Computed values

Within HSE06 on r2SCAN geometries, a Ga atom (bonded to 4 O; 3.85 Å from the defect) at interstitial H (charge -1; as a hydroxyl; nearest metals Zn at 2.5 Å, Zn at 2.5 Å, Zn at 3.2 Å, Ga at 3.6 Å and In at 3.6 Å) in InGaZnO4 (amorphous, low density, 4.75 g/cm³) (remark: such values missed their lab check; a learned potential made the glass; metals trap two of the electrons, and in HSE06 such forms are almost never as stable as charge +1) is found to have a ⁷¹Ga quadrupolar coupling constant C_Q of 24.4 MHz.